DFT results

r2SCAN+rVV10 gives hexagonal Au3La2As3 in P63/mcm a reflectance (λ = 450 nm) of 43 %, a reflectance (λ = 550 nm) of 50 %, a reflectance (λ = 633 nm) of 51 % and a reflectance (λ = 650 nm) of 50 %.

r2SCAN gives TaNb10 in C2/m a first-neighbor distance r(Nb–Nb) of 2.85 Å and a shortest Ta–Nb bond length of 2.87 Å.

r2SCAN predicts that monoclinic InRu2La2 in C2/c has an absorption cross section per particle volume (C_abs/V) for a small sphere immersed in water, 400 to 700 nm of 13 μm²/μm³ and an absorption cross section per particle volume (C_abs/V) for a small sphere immersed in water, 700 to 1350 nm of 4.1 μm²/μm³.

r2SCAN gives Pd4Cu3Zn in I4/mmm an E_form of -0.29 eV per atom.

r2SCAN+U predicts that tetragonal NiMg30SrO32 in P4/mmm has a mean atomic volume of 9.6 Å^3/atom.

r2SCAN gives Sr7CaPt2O12 in R32 an E(VB) − E(VB−1) of 0.05 eV.

r2SCAN gives tetragonal Al3Rh2V in P4/mmm a log-log slope of magnetic moment versus volume of 1.46 and a bulk modulus (K) of 171 GPa.

r2SCAN gives Pd2CuAg5 in Pbam a magnitude of e²qQ/h at the Cu site of 11.8 MHz and a highest pure quadrupole resonance frequency of copper of 5.92 MHz.

r2SCAN gives hexagonal InNb4B2P in P-6m2 a plasma frequency ω_p of 2.10 eV, a root mean square (RMS) electron velocity on the Fermi surface of 3.35 ×10⁵ m/s, a resistivity–mean free path product (ρλ) of 43.8 ×10⁻¹⁶ Ω m², a lowest plasma frequency ω_p of 2.01 eV, a ħω_p (max) of 2.14 eV and a product of resistivity and electron mean free path along the most favourable axis of 39.8 ×10⁻¹⁶ Ω m².

r2SCAN+rVV10 predicts that monoclinic NpMnRbS4 in P21/m has an electric field gradient (EFG) V_zz at rubidium nuclei of 2.94 ×10²¹ V/m², a Rb quadrupolar asymmetry parameter η_Q of 0.38, a magnitude of e²qQ/h at the Rb site of 9.49 MHz, a highest pure quadrupole resonance frequency of rubidium of 4.85 MHz, an electric field gradient (EFG) V_zz at manganese nuclei of 5.19 ×10²¹ V/m² and a Mn quadrupolar asymmetry parameter η_Q of 0.61.

r2SCAN gives triclinic GaNi2SeS2 in P1 an electron effective mass m* of 2.90 m_e.

r2SCAN gives orthorhombic Ru2CaGeN in Cmcm a CIELAB lightness of 78, an a* value of 0.00, a CIELAB yellow-blue coordinate b* of 3 and a C*_ab of 3.